First-principles data

## copper (Cu) in Fm-3m, substitutional Mn-Ru pair (both on Cu sites), 108-site supercell, 4.39 Å apart on lattice sites 4.37 Å apart, 2 shared host neighbours, parallel moments
PBEsol on rescaled r2SCAN geometries results
remark: the same calculation in r2SCAN missed its lab check on indium's pairs in Cu and Ag
binding energy E_b (positive values indicate an attractive interaction): 0.043 eV

## ruthenium metal (Ru) in P6₃/mmc, Si_Ru-O_i pair, supercell, N_sites = 96
r²SCAN results
remark: not checked against measurements
maximum binding energy among the configurations examined (attraction positive): 1.323 eV

## aluminum (Al) in Fm-3m, Ru_Al-N_i pair, 4.29 Å pair in a 108-site cell, 1 host atom common to both first shells, N–Al coordination number 4
RPBE on rescaled r2SCAN geometries results
remark: not checked against measurements; may not be converged with the k-mesh
binding energy E_b (positive values indicate an attractive interaction): 0.022 eV

## molybdenum (Mo) in Im-3m, defect pair formed by two off-centre F-on-Mo substitutionals, 108-site supercell, 2.30 Å apart on lattice sites 3.15 Å apart, 2 shared host neighbours, one F beside 4 Mo, the other beside 5 Mo
r²SCAN results
remark: this method missed its lab check on indium's pairs in Cu and Ag; may include binding to the vacancy beside F; the interaction reaches far, so further shells and periodic images may matter
binding energy E_b (positive values indicate an attractive interaction): 1.517 eV

## copper dialuminide (CuAl₂) in I4/mcm, Ru_Cu-C_i pair, θ phase, supercell of 96 sites, pair separation 2.39 Å, 2 common host neighbours, C coordinated by 4 Al
PBEsol on rescaled r2SCAN geometries results
remark: not checked against measurements
binding energy E_b (positive values indicate an attractive interaction): 0.228 eV

## one C atom on free-standing graphene with a trivacancy
HSE06-D3(BJ) on r2SCAN+rVV10 geometries results
remark: barely checked against measurements
binding energy at the most stable site (relative to the free atom, positive if bound): 11.26 eV
ΔE_trap at the deepest site (relative to a pristine-sheet adatom, negative if trapped): -10.29 eV